compound	case	theory	remark	result
interstitial B at the coincidence interface of NiAl(110) with bcc Ta(110)	one solute atom per 0.70 nm², matched at 2:3 surface cells, rotated by 0°, Ta strained by 0.1% and 0.1%	RPBE	the same calculation in r2SCAN missed its lab check; an idealized interface, with no sites tried inside the Ta; the conductor would break within itself first	Rice-Wang change in the work of separation per solute atom (negative if embrittling) (solute on the Ta fracture surface) 0.78 eV
O at the fcc Cu Σ5 (310)[001] symmetric tilt GB	one solute atom per 0.81 nm²	RPBE	only its sign in r2SCAN was checked against measurements	Rice-Wang change in the work of separation per solute atom (negative if embrittling) (solute at its most stable site on either fracture surface) -1.10 eV
N at the coincidence interface of Rh(111) with N-terminated WC-type TaN(0001)	one solute atom per 1.00 nm², matched at 16:13 surface cells, rotated by 13.9°, TaN strained by 1.5% and 1.5%	DFT-PBEsol	the same calculation in r2SCAN missed its lab check; an idealized interface, with no sites tried inside the TaN; the fracture surfaces are metastable	Rice-Wang change in the work of separation per solute atom (negative if embrittling) (solute on the Rh fracture surface) -2.23 eV
interstitial C at the tetragonal WSi2(110)/Si-terminated 3C-SiC(111) coincidence interface	one solute atom per 0.71 nm², matched at 4:9 surface cells, rotated by 0.2°, SiC strained by -1.7% and -2.5%	DFT-PBEsol	the same calculation in r2SCAN missed its lab check; an idealized interface, with no sites tried inside the SiC; includes a transfer of charge that parted faces wouldn't have	Rice-Wang change in the work of separation per solute atom (negative if embrittling) (solute on the SiC fracture surface) -0.44 eV
Cl-for-Ru substitution at the CSL interface of RuAl(110) and WC-type TaN(0001) (Ta-terminated)	one solute atom per 1.51 nm², matched at 6:10 surface cells, rotated by 24.7°, TaN strained by 1.6% and -0.5%	DFT (r2SCAN)	this method missed its lab check; an idealized interface, with no sites tried inside the TaN; the host has moments that may be an artifact; the conductor would break within itself first	Rice-Wang change in the work of separation per solute atom (negative if embrittling) (solute on the RuAl fracture surface) -4.14 eV; change in the work of separation per area (solute on the RuAl fracture surface) -0.44 J/m²
S substituting for Si at the coincidence interface of C54 TiSi2(001) with bcc Ta(110)	one solute atom per 1.18 nm², matched at 6:15 surface cells, rotated by 10.7°, Ta strained by 1.6% and 0.2%, with a the shortest axis and c the longest	RPBE	the same calculation in r2SCAN missed its lab check; an idealized interface, with no sites tried inside the Ta; the conductor would break within itself first	Rice-Wang change in the work of separation per solute atom (negative if embrittling) (solute on the Ta fracture surface) -1.66 eV
Zr_Al substitution at the CSL Σ9 (221)[1-10] symmetric tilt boundary in NiAl (CsCl structure)	one solute atom per 0.74 nm²	DFT-PBEsol	not checked against measurements; the cut leaves faces that lie above the crystal's plain ones	Rice-Wang change in the work of separation per solute atom (negative if embrittling) (solute left where the cleavage finds it) 0.07 eV
Au at the coincidence interface of Cu(111) with β-Si3N4(0001)	one solute atom per 0.50 nm², matched at 9:1 surface cells, rotated by 0°, Si3N4 strained by -0.3% and -0.3%	RPBE	the same calculation in r2SCAN missed its lab check; an idealized interface, with no sites tried inside the Si3N4; the conductor would break within itself first; the fracture surfaces are metastable; includes a transfer of charge that parted faces wouldn't have	Rice-Wang change in the work of separation per solute atom (negative if embrittling) (solute on the Si3N4 fracture surface) 0.82 eV
Si at the Ru(0001)/N-terminated wurtzite AlN(000-1) coincidence interface	one solute atom per 0.76 nm², matched at 4:3 surface cells, rotated by 30°, AlN strained by 0.5% and 0.5%	RPBE	the same calculation in r2SCAN missed its lab check; an idealized interface, with no sites tried inside the AlN	Rice-Wang change in the work of separation per solute atom (negative if embrittling) (solute on the Ru fracture surface) -0.24 eV
Ru at the coincidence interface of Cu(111) with Si-terminated 3C-SiC(111)	one solute atom per 0.72 nm², matched at 13:9 surface cells, rotated by 13.9°, SiC strained by -1.4% and -1.4%	DFT-PBEsol	the same calculation in r2SCAN missed its lab check; an idealized interface, with no sites tried inside the SiC; the conductor would break within itself first; includes a transfer of charge that parted faces wouldn't have	Rice-Wang change in the work of separation per solute atom (negative if embrittling) (solute on the SiC fracture surface) 0.06 eV
hydrogen at the Σ13 (31-40)[0001] symmetric tilt boundary of hexagonal close-packed Ru	one solute atom per 0.83 nm²	DFT (r2SCAN)	only its sign was checked against measurements; the host has moments that may be an artifact	Rice-Wang change in the work of separation per solute atom (negative if embrittling) (solute left where the cleavage finds it) -0.62 eV; change in the work of separation per area (solute left where the cleavage finds it) -0.12 J/m²
Cu at the coincidence boundary between Ru (0001) and WC-prototype TaN (0001) terminated by N	one solute atom per 1.01 nm², matched at 16:13 surface cells, rotated by 13.9°, TaN strained by 2.2% and 2.2%	DFT (r2SCAN)	this method missed its lab check; an idealized interface, with no sites tried inside the TaN; the fracture surfaces are metastable	Rice-Wang change in the work of separation per solute atom (negative if embrittling) (solute on the TaN fracture surface) 0.46 eV; change in the work of separation per area (solute on the TaN fracture surface) 0.07 J/m²
Pd at the Σ5 (210)/[001] symmetric tilt GB in body-centred cubic Mo	one solute atom per 0.89 nm²	RPBE	only its sign in r2SCAN was checked against measurements	Rice-Wang change in the work of separation per solute atom (negative if embrittling) (solute at its most stable site on either fracture surface) -0.96 eV
hydrogen interstitial at the coincident-site interface joining RuAl(110) to the Ti-terminated TiN(111) face	one solute atom per 1.64 nm², matched at 13:21 surface cells, rotated by 11.3°, TiN strained by 1.7% and -1.2%	RPBE	the same calculation in r2SCAN missed its lab check; an idealized interface, with no sites tried inside the TiN; the conductor would break within itself first	Rice-Wang change in the work of separation per solute atom (negative if embrittling) (solute on the TiN fracture surface) -1.03 eV
S at the fcc Ag Σ5 (210)[001] symmetric tilt GB	one solute atom per 0.75 nm²	DFT (r2SCAN)	only its sign was checked against measurements	Rice-Wang change in the work of separation per solute atom (negative if embrittling) (solute left where the cleavage finds it) -0.67 eV; change in the work of separation per area (solute left where the cleavage finds it) -0.14 J/m²
copper atom replacing iridium at the Σ3 [1-10](111) symmetric tilt grain boundary in IrAl of CsCl type	one solute atom per 0.62 nm²	DFT-PBEsol	not checked against measurements; the fracture surfaces are metastable	Rice-Wang change in the work of separation per solute atom (negative if embrittling) (solute at its most stable site on either fracture surface) -1.42 eV
N at the Mo(110)/TaN(0001) coincidence interface with Ta-terminated WC-type TaN	one solute atom per 1.05 nm², matched at 15:14 surface cells, rotated by 0.4°, TaN strained by 1.4% and -0.7%	RPBE	the same calculation in r2SCAN missed its lab check; an idealized interface, with no sites tried inside the TaN	Rice-Wang change in the work of separation per solute atom (negative if embrittling) (solute on the Mo fracture surface) -0.35 eV
interstitial B at the Σ3 (111)[1-10] symmetric tilt grain boundary in CsCl-type RhAl	one solute atom per 0.61 nm²	DFT (r2SCAN)	not checked against measurements; the fracture surfaces are metastable	Rice-Wang change in the work of separation per solute atom (negative if embrittling) (solute at its most stable site on either fracture surface) -1.12 eV; change in the work of separation per area (solute at its most stable site on either fracture surface) -0.29 J/m²; free-surface segregation energy from an interstitial site in bulk RhAl (negative if bound) (solute at its most stable site on either fracture surface) -4.50 eV
interstitial B at the metastable form of the Σ5 (310)[001] symmetric tilt grain boundary in θ-CuAl2	one solute atom per 0.91 nm²	RPBE	not checked against measurements	Rice-Wang change in the work of separation per solute atom (negative if embrittling) (solute at its most stable site on either fracture surface) 0.14 eV
Sn segregated at the Σ3 (112)[1-10] symmetric tilt grain boundary in fcc Rh	one solute atom per 0.71 nm²	RPBE	only its sign in r2SCAN was checked against measurements	Rice-Wang change in the work of separation per solute atom (negative if embrittling) (solute at its most stable site on either fracture surface) -1.22 eV
In segregant at the Ti-terminated Cu(111)/TiN(111) coincidence interface	one solute atom per 0.66 nm², matched at 4:3 surface cells, rotated by 30°, TiN strained by -2.4% and -2.4%	RPBE	the same calculation in r2SCAN missed its lab check; an idealized interface, with no sites tried inside the TiN; the conductor would break within itself first	Rice-Wang change in the work of separation per solute atom (negative if embrittling) (solute on the TiN fracture surface) -0.71 eV
N impurity at the Σ9 (114)[1-10] symmetric tilt grain boundary in face-centered cubic Ir	one solute atom per 1.25 nm²	DFT-PBEsol	only its sign in r2SCAN was checked against measurements; the parted cell's thin grains changed as it relaxed	Rice-Wang change in the work of separation per solute atom (negative if embrittling) (solute at its most stable site on either fracture surface) -1.83 eV
interstitial N at the Σ5 (310)[001] STGB in CaF2-type NiSi2	one solute atom per 0.92 nm²	DFT (r2SCAN)	not checked against measurements; the fracture surfaces are metastable; the cut leaves faces that lie above the crystal's plain ones	Rice-Wang change in the work of separation per solute atom (negative if embrittling) (solute at its most stable site on either fracture surface) -0.70 eV; change in the work of separation per area (solute at its most stable site on either fracture surface) -0.12 J/m²; free-surface segregation energy from an interstitial site in bulk NiSi2 (negative if bound) (solute at its most stable site on either fracture surface) -2.50 eV
Al at the coincidence interface of Ir(111) with Ta-terminated WC-type TaN(0001)	one solute atom per 1.02 nm², matched at 16:13 surface cells, rotated by 13.9°, TaN strained by 2.7% and 2.7%	RPBE	the same calculation in r2SCAN missed its lab check; an idealized interface, with no sites tried inside the TaN; the conductor would break within itself first	Rice-Wang change in the work of separation per solute atom (negative if embrittling) (solute on the TaN fracture surface) 1.02 eV